Simulation summary

| Formula | Symmetry | System | Method | Remark | Result |
|---|---|---|---|---|---|
| BaSeO4 | I4_1/a | - | DFT-r2SCAN | - | vibrational contribution to the free energy at 50 K 66 meV/atom; vibrational contribution to the free energy at 100 K 62 meV/atom; vibrational contribution to the free energy at 200 K 48 meV/atom; vibrational contribution to the free energy at 298 K 26 meV/atom; vibrational contribution to the free energy at 600 K -78 meV/atom; vibrational contribution to the free energy at 1000 K -270 meV/atom |
| NaCaIrH6 | F-43m | - | DFT-r2SCAN | signs depend on the cell's orientation | r41 (electronic contribution) 1.36 pm/V |
| NaCa4(BO3)3 | Ama2 | electron carriers | r2SCAN + spin-orbit coupling | - | 600 K Seebeck coefficient when doped to 1e+18 carriers per cubic centimeter -513 uV/K; 600 K Seebeck coefficient when doped to 1e+19 carriers per cubic centimeter -317 uV/K; 600 K Seebeck coefficient when doped to 1e+20 carriers per cubic centimeter -140 uV/K |
| FePdSbO6 | P-31c | temp. 300 K | r2SCAN+U | - | phononic part of the thermal conductivity 13 W/m-K; phonon thermal conductivity of the isotopically pure crystal 13 W/m-K; lattice thermal conductivity at a grain size of 100 nm 7.8 W/m-K; phonon thermal diffusivity 4.5 mm²/s; volumetric specific heat at constant volume 2.78 MJ/(m³ K); heat-capacity-weighted mean anharmonic linewidth relative to frequency (%) 0.85 |